DFT results

crystal & space group & case & functional & remark & result \\
\hline
molybdenum silicide MoSi$_{2}$ & I4/mmm, No. 139 & (001) cleavage through a layer of interstitial H, C11b, H areal density 2.44 atoms/nm², i.e. 1 per 4 primitive cells of the cleavage plane, no net charge, cleavage between layers separated by 1.33 Å, symmetric Si termination & RPBE on rescaled r2SCAN geometries & not checked against measurements & change in relaxed work of separation per H atom (bulk-to-surface segregation energy, negative if embrittling) -1.80 eV; relative change in relaxed work of separation with respect to the pure crystal -15.9 %; relaxed cleavage energy (sum over both faces) 3.66 J/m2 \\
Ir & Fm-3m, No. 225 & (111) cleavage through a layer of interstitial H, H areal density 31.27 nm⁻², i.e. 2 per 2D primitive cell, uncharged cell, interlayer spacing 2.22 Å at the cut & RPBE on rescaled r2SCAN geometries & the guests by themselves already part the crystal & change in relaxed work of separation per H atom (bulk-to-surface segregation energy, negative if embrittling) -1.01 eV; relative change in relaxed work of separation with respect to the pure crystal -118.2 % \\